Computed values

formula & space group & theory & optical absorption edge at 1 μm⁻¹ (direct transitions only) [eV] & computed absorption edge offset above E$_g$ [eV] & optical absorption edge at 10 μm⁻¹ (direct transitions only) [eV] & linear absorption coefficient (direct transitions, 589 nm) [per μm] & η$_{max}$ of an ideal 0.5 μm thick solar cell (direct transitions only) [%] \\
\hline
SnCuF$_6$ & P$\bar{1}$ & r2SCAN shifted to the HSE06 gap & 4.67 & 0.01 & 4.71 & 0.00 & 0.0 \\
C$_{14}$H$_{20}$N$_4$S & P2$_1$ & r2SCAN+rVV10 shifted to the HSE06 gap & 2.87 & 0.03 & 2.89 & 0.00 & 5.3 \\
RbBiZn2Br8 & R-3 & r2SCAN+rVV10 shifted to the HSE06 gap & 3.75 & 0.16 & 4.05 & 0.00 & 0.4 \\
C12H18 & P-1 & r2SCAN+rVV10 shifted to the HSE06 gap & 5.08 & 0.21 & 5.13 & 0.00 & 0.0 \\
Rb2LiAsS4 & Fddd & r2SCAN+rVV10 shifted to the HSE06 gap & 3.48 & 0.24 & 3.95 & 0.00 & 1.5 \\
Li2BaNb2O7 & C2/m & r2SCAN shifted to the HSE06 gap & 4.38 & 1.11 & 4.52 & 0.00 & 0.1 \\
FeMnCl$_4$ & C2/m & r2SCAN+U+rVV10 shifted to the HSE06 gap & 3.82 & 0.57 & 5.66 & 0.00 & 0.5 \\
PbRbIO$_6$ & P6$_3$22 & r2SCAN shifted to the HSE06 gap & 3.87 & 0.82 & 4.21 & 0.00 & 0.8 \\